{"formula": "Mg2Ge(10-10)", "sg": "P-62m", "case": "film thickness 12.3 Å", "xc": "hybrid DFT (HSE06)", "density of states within about 0.2 eV of the Fermi level [states/eV per atom]": 0.189}
{"formula": "BaCu2GaS4(100)", "sg": "I-42m", "case": "film thickness 15.8 Å", "xc": "r²SCAN+D3(BJ)-ATM+SOC", "remark": "doubtful: the cell's symmetry or starting geometry may have kept it from a lower structure", "density of states within about 0.2 eV of the Fermi level [states/eV per atom]": 0.605}
{"formula": "LuCuAl(10-10)", "sg": "P-62m", "case": "film thickness 6.0 Å", "xc": "DFT (r2SCAN)", "remark": "doubtful", "density of states within about 0.2 eV of the Fermi level [states/eV per atom]": 0.871}
{"formula": "YNiIn2", "sg": "Cmcm", "case": "(001) surface, 7.3 Å film", "xc": "DFT (LDA)", "density of states within about 0.2 eV of the Fermi level [states/eV per atom]": 0.912}
{"formula": "Pd2Ni(010)", "sg": "Immm", "case": "film thickness 9.2 Å", "xc": "SOGGA", "density of states within about 0.2 eV of the Fermi level [states/eV per atom]": 1.712, "spin polarisation near the Fermi level [%]": -67.17, "largest spin moment on one atom [μB]": 0.934}
{"formula": "Ta3MoAs3P(010)", "sg": "Cm", "case": "film thickness 6.7 Å", "xc": "hybrid DFT (HSE06)", "density of states within about 0.2 eV of the Fermi level [states/eV per atom]": 0.386}
{"formula": "Ag3ZnIn3(0001)", "sg": "P6_3/mmc", "case": "film thickness 6.7 Å", "xc": "hybrid DFT (HSE06)", "density of states within about 0.2 eV of the Fermi level [states/eV per atom]": 0.486}
{"formula": "Nb5AlSn2(101)", "sg": "I4/mcm", "case": "film thickness 9.2 Å", "xc": "DFT (r2SCAN)", "density of states within about 0.2 eV of the Fermi level [states/eV per atom]": 0.650}
{"formula": "ordered TaWS3.5Se0.5", "sg": "Cm", "case": "atomically thin sheet, 2-layer slab", "xc": "rVV10", "density of states within about 0.2 eV of the Fermi level [states/eV per atom]": 0.338}
{"formula": "Rh5Ni", "case": "(110) thin film, approx. thickness: 8 Å, orientation: {100} (parent cubic basis), substitution: Co for outermost Ni", "xc": "hybrid DFT (HSE06)", "density of states within about 0.2 eV of the Fermi level [states/eV per atom]": 0.650, "spin polarisation near the Fermi level [%]": -28.18, "largest spin moment on one atom [μB]": 2.360}
{"formula": "Mg3ZnAl(110)", "sg": "C2/m", "case": "film thickness 16.7 Å", "xc": "DFT (r2SCAN)", "density of states within about 0.2 eV of the Fermi level [states/eV per atom]": 0.392}
{"formula": "CrIr(100)", "sg": "Cmmm", "case": "film thickness 11.4 Å", "xc": "DFT-PBEsol", "density of states within about 0.2 eV of the Fermi level [states/eV per atom]": 1.122, "spin polarisation near the Fermi level [%]": -2.95, "largest spin moment on one atom [μB]": 1.277}
{"formula": "TaNb2O6", "sg": "P42/mnm", "case": "(101) surface, 8.6 Å film", "xc": "DFT-PBEsol", "density of states within about 0.2 eV of the Fermi level [states/eV per atom]": 0.400}
{"formula": "Nb4CoAs(101)", "sg": "P4/mcc", "case": "film thickness 7.8 Å", "xc": "vdW-DF-C09", "density of states within about 0.2 eV of the Fermi level [states/eV per atom]": 0.946}
{"formula": "Ca3Pt4Ga2(010)", "sg": "C2/m", "case": "film thickness 4.2 Å", "xc": "hybrid DFT (HSE06)", "remark": "doubtful", "density of states within about 0.2 eV of the Fermi level [states/eV per atom]": 0.359}
{"formula": "TiPt2Al", "case": "(110) thin film, ≈8-Å-thick layer", "xc": "HSE12s", "density of states within about 0.2 eV of the Fermi level [states/eV per atom]": 0.478}
{"formula": "PdIn2", "sg": "Fm-3m", "xc": "TM", "density of states within about 0.2 eV of the Fermi level [states/eV per atom]": 0.379, "mean Fermi velocity [10⁵ m/s]": 11.69}
{"formula": "EuCuGa3", "sg": "I4mm", "xc": "DFT-PBEsol", "remark": "not the ground state", "density of states within about 0.2 eV of the Fermi level [states/eV per atom]": 1.257, "spin polarisation near the Fermi level [%]": 73.37, "largest spin moment on one atom [μB]": 6.696}
{"formula": "YScPd2Ga2(11-20)", "sg": "P-3m1", "case": "film thickness 6.6 Å", "xc": "WC", "density of states within about 0.2 eV of the Fermi level [states/eV per atom]": 0.956}
{"formula": "TiMoAl4", "case": "(001) film, about 12 Å thick ({001} on the underlying tetragonal axes)", "xc": "DFT (r2SCAN)", "density of states within about 0.2 eV of the Fermi level [states/eV per atom]": 0.461, "spin polarisation near the Fermi level [%]": 11.13, "largest spin moment on one atom [μB]": 0.436}
{"formula": "Ni3AuSn6", "sg": "R-3m", "case": "(11-20) surface, 6.4 Å film", "xc": "r²SCAN+rVV10", "density of states within about 0.2 eV of the Fermi level [states/eV per atom]": 0.569}
{"formula": "Pt2Au3Ag2(100)", "sg": "C2/m", "case": "film thickness 9.5 Å", "xc": "DFT (r2SCAN)", "density of states within about 0.2 eV of the Fermi level [states/eV per atom]": 0.462}
{"formula": "Ta5W4Ru(110)", "sg": "P4/mmm", "case": "film thickness 4.5 Å", "xc": "hybrid DFT (HSE06)", "density of states within about 0.2 eV of the Fermi level [states/eV per atom]": 0.919}
{"formula": "NbV2Ga2", "case": "(001) thin film, ~10 Å slab cut parallel to {110} of the tetragonal parent structure, with Ta occupying the outermost V sites", "xc": "DFT (r2SCAN)", "remark": "doubtful: the cells may be in different spin or electronic states, so their differences needn't come from the stated change", "density of states within about 0.2 eV of the Fermi level [states/eV per atom]": 0.761}
{"formula": "Rh4Pt5Zn", "sg": "P4/mmm", "case": "(110) surface, 5.8 Å film", "xc": "DFT (r2SCAN)", "density of states within about 0.2 eV of the Fermi level [states/eV per atom]": 1.475}
{"formula": "Sr2Ga3(100)", "sg": "Fdd2", "case": "film thickness 15.6 Å", "xc": "PBEsol+D3(BJ)", "density of states within about 0.2 eV of the Fermi level [states/eV per atom]": 0.600}
{"formula": "Co2Sn3(0001)", "sg": "P6_3/mmc", "case": "film thickness 18.9 Å", "xc": "DFT (r2SCAN)", "density of states within about 0.2 eV of the Fermi level [states/eV per atom]": 0.664}
{"formula": "AuCu2Zn", "case": "(100) thin film, ~8 Å thick, outermost Au replaced by Pd", "xc": "vdW-DF-cx", "remark": "doubtful", "density of states within about 0.2 eV of the Fermi level [states/eV per atom]": 0.387}
{"formula": "HfZrTaSe6", "sg": "R3", "xc": "HSE06+D3(BJ)", "density of states within about 0.2 eV of the Fermi level [states/eV per atom]": 0.316}
{"formula": "Hf2ZrTiN4", "sg": "R-3m", "case": "(11-20) surface, 4.7 Å film", "xc": "DFT-PBEsol", "density of states within about 0.2 eV of the Fermi level [states/eV per atom]": 0.593}
{"formula": "TiRuCoAl(110)", "sg": "F-43m", "case": "film thickness 4.2 Å", "xc": "r²SCAN+rVV10", "remark": "doubtful: the k-mesh, or the interpolation on it, may be too coarse", "density of states within about 0.2 eV of the Fermi level [states/eV per atom]": 0.691}
{"formula": "NbWS3Se", "sg": "Pm", "case": "sheet, 2 layers", "xc": "TM", "density of states within about 0.2 eV of the Fermi level [states/eV per atom]": 0.434}